GAM run on tetragonal Pd₂NiAu intermetallic in P4/mmm, No. 123, (110) slab, slab thickness = 7.9 Å (remark: doubtful: it includes the strain energy of another functional's geometry) finished: surface energy = 1.16 J/m²
LDA+U run on orthorhombic K₂VCl₃F in Immm, No. 71, (010) slab, slab thickness = 12.2 Å (remark: not the ground state; doubtful: it includes the strain energy of another functional's geometry) finished: surface energy = 0.43 J/m²
hybrid DFT (HSE06) run on monoclinic ordered GeS₀.₅Te₀.₅ in P2₁/m, No. 11, (010) slab, slab thickness = 8.0 Å finished: surface energy = 0.15 J/m²
r²SCAN+D4 run on MgZnO2 in Pmma, (100) surface, 14.8 Å film finished: surface energy = 1.12 J/m²
BLYP run on HfW2TiO8 in Immm, (001) surface, 10.3 Å film (remark: doubtful: it includes the strain energy of another functional's geometry) finished: surface energy = 0.85 J/m²
hybrid DFT (HSE06) run on RbKNaSb in F-43m, (110) surface, 11.5 Å film finished: surface energy = 0.26 J/m²
hybrid DFT (HSE06) run on orthorhombic barium lead fluoride Ba₂PbF₆ in Immm, No. 71, (001) slab, slab thickness = 12.8 Å finished: surface energy = 0.44 J/m²
hybrid DFT (HSE06) run on tetragonal Ti₃Cu₂Ga intermetallic in P4/mmm, No. 123, (110) slab, slab thickness = 3.9 Å (remark: doubtful: it includes the strain energy of another functional's geometry) finished: surface energy = 1.75 J/m²
PET-MAD-S 1.6 (machine-learned potential) run on rhombohedral titanium gold carbide Ti₂Au₂C in R-3m, No. 166, (10-11) slab, slab thickness = 7.9 Å finished: surface energy = 1.75 J/m²
DFT (r2SCAN) run on orthorhombic ordered Mg₀.₅Zn₀.₅Te in Pnma, No. 62, (001) slab, slab thickness = 11.5 Å finished: surface energy = 0.33 J/m²
DFT-LDA run on tetragonal Ru₂CuAl₃ intermetallic in P4/nmm, No. 129, (100) slab, slab thickness = 4.2 Å (remark: doubtful: it includes the strain energy of another functional's geometry) finished: surface energy = 2.38 J/m²
DFT (PBEsol) run on tetragonal Mg₂LaZn₄ intermetallic in I4/mmm, No. 139, (100) slab, slab thickness = 3.5 Å finished: surface energy = 1.17 J/m²
SG4 run on monoclinic Y₃Co₂Sn₃ intermetallic in C2/m, No. 12, (010) slab, slab thickness = 10.8 Å (remark: doubtful: it includes the strain energy of another functional's geometry) finished: surface energy = 1.65 J/m²
DFT (r2SCAN) run on Co2Cu5 in C2/m, (100) surface, 8.2 Å film finished: surface energy = 1.96 J/m²
DFT-LDA run on tetragonal Zr₂Ni₂Ag intermetallic in P4/mbm, No. 127, (100) slab, slab thickness = 10.5 Å (remark: doubtful: it includes the strain energy of another functional's geometry) finished: surface energy = 2.24 J/m²
r²SCAN+SOC run on tetragonal Zr₄Zn₃Al intermetallic in P4/mmm, No. 123, (110) slab, slab thickness = 10.8 Å (remark: doubtful: it includes the strain energy of another functional's geometry) finished: surface energy = 1.73 J/m²